Sc₅Ru₄Ga intermetallic (P4/mmm, no. 123), Zn_Ga, sublattice concentration 1/4; r2SCAN meta-GGA; average DOS within approximately ±0.4 eV of the Fermi level: 0.643 states/eV per atom
WPt₉In₂ intermetallic (P4/mmm, no. 123), neutral Pt_In, 24-atom cell, chemical potentials of the pure elements; MACE-MPA-0 (machine-learned potential); defect formation energy: 1.56 eV
D03 GaFe₃, As_Fe (next to 4 Fe and 4 Ga), sublattice concentration 1/24; DFT (PBEsol); energy of substitution: 1.16 eV
Ti₈In intermetallic (I4/mmm, no. 139), (001) facet, 5.9 Å slab; r²SCAN+rVV10; average DOS within approximately ±0.2 eV of the Fermi level: 1.136 states/eV per atom
ZrAgZn2 (Fm-3m), (110) surface, 11.3 Å film; TM; work function Φ: 4.33 eV
CoPt₂Al₄ intermetallic (R3̄m, no. 166), (0001) facet, 6.8 Å slab; HSEsol+SOC; computed band gap: 0.00 eV
strontium rhenium fluoride SrReF₆ (R3̄, no. 148), Nb_Re, sublattice concentration 1/4; DFT (PBEsol); unit cell dimension a: 6.085 Å; c-axis lattice parameter: 15.10 Å; mean dopant-site bond length (CN = 6): 1.969 Å; atomic volume change ΔΩ/Ω_0: 1.060 %
CeRu2P2 (I4/mmm), (100) surface, 8.0 Å film; TASK; average DOS within approximately ±0.2 eV of the Fermi level: 0.880 states/eV per atom
MnFeB8 (P2/m); v2-sregTM; net magnetization: 0.05 Bohr magnetons per atom
ordered SrSe₀.₂₅Te₀.₇₅ (Cmmm, no. 65); DFT-LDA (remark: doubtful); effective mass of electrons: 0.36 m₀
indium gallium aluminum phosphide In₃GaAl₂P₆ (Pm, no. 6), neutral V_P (site 6 of 6), 24-atom cell, chemical potentials of the pure elements; DFT-LDA (remark: doubtful: it includes the strain energy of another functional's geometry); defect formation energy: 3.63 eV
MgCdS2 (Pmmn); SCAN+rVV10; computed lowest direct band-gap energy E_dir: 2.031 eV